First-principles data

Compound	System	Functional	Remark	Mean bond distance of the stretching bonds [Å]
SiO<sub>2</sub>(101) (α-cristobalite, 4.9 single silanols/nm²)	band of the Si-O stretch of OH bonded to Hf and Si (one mode per cell) at the reacting site after the step Hf-O-H* + InMe3 → Hf-O-InMe2* + CH4 (earlier: HfCl4 binds at O-H and loses Cl as HCl, then H2O replaces the grafted group's Cl with OH, releasing HCl (three times)), cell area 1.6 nm²	PBEsol	the product may have lower forms	1.672